Calculations on calcium fluoride (P4₂/mnm) with r²SCAN (remark: doubtful: it includes the strain energy of another functional's geometry) yield a total energy with respect to the Pnma structure of 46.54 meV atom⁻¹.

With GGA-PBE, we obtain for SRO (I4/mcm) (remark: doubtful: it includes the strain energy of another functional's geometry) a total energy with respect to the Pnma structure of -11.40 meV atom⁻¹.

Calculations on germanium monosulfide (F-43m) with GGA-PBE (remark: doubtful: it includes the strain energy of another functional's geometry) yield a total energy with respect to the Pnma structure of 304.8 meV atom⁻¹.

With SCAN, we obtain for TiSi (F-43m) (remark: doubtful: it includes the strain energy of another functional's geometry) a total energy with respect to the Pnma structure of 1400 meV atom⁻¹.

With MACE-MPA-0 (machine-learned potential), we obtain for NiSi (P63/mmc) a total energy with respect to the Pnma structure of 115.6 meV atom⁻¹.

With r²SCAN, we obtain for dicalcium silicate (P-3m1) a total energy with respect to the Pnma structure of 128.1 meV atom⁻¹.

With DFT-LDA, we obtain for cesium lead bromide (I4/mcm) (remark: doubtful: it includes the strain energy of another functional's geometry) a total energy with respect to the Pnma structure of 19.91 meV atom⁻¹.

With r2SCAN+rVV10, we obtain for LiNbO3-type lithium tantalate (remark: doubtful: it includes the strain energy of another functional's geometry) a total energy with respect to the Pnma structure of -115.5 meV atom⁻¹.